r²SCAN+rVV10 predicts that the reaction Hf-O + HBr → Hf-Br + H-O of one molecule with one Hf-O bond in amorphous phase of HfAl<sub>2</sub>O<sub>5</sub> (at one 2.11 Å bond picked as typical, with the attacked Hf bonded to 7 O, and the leaving O to 2 Al and 1 Hf at angles of 100° and 101° to the bond, before the molecule comes) (remark: a learned potential made the glass) has a Bader atomic charge Q of the attacked hafnium centre of 2.63 e and a partial charge (Bader) on the leaving O of -1.53 e.